[HSE06] Co5 Mo1 Nb1 W1 [Amm2, orthorhombic], neutral vacancy on the molybdenum sublattice, supercell size: 32 atoms: density of states within about 0.4 eV of the Fermi level = 0.501 states/eV per atom, spin polarisation near the Fermi level = 5.39 %, net spin moment of the cell = 29.69 μB, largest spin moment on one atom = 1.818 μB
[mBEEF] Al1 As1 Ga1 Sb1 [Pmm2, orthorhombic], neutral vacancy on the gallium sublattice (site 1 of 3), supercell size: 24 atoms: density of states within about 0.4 eV of the Fermi level = 0.377 states/eV per atom
[SCAN+rVV10] Al4 Co1 Ni2 Pt1 [I4/mmm, tetragonal]: density of states within about 0.4 eV of the Fermi level = 0.324 states/eV per atom, spin polarisation near the Fermi level = -1.26 %, largest spin moment on one atom = 1.387 μB
[r2SCAN] Au3 In3 Ni4 [P2/m, monoclinic]: density of states within about 0.4 eV of the Fermi level = 0.596 states/eV per atom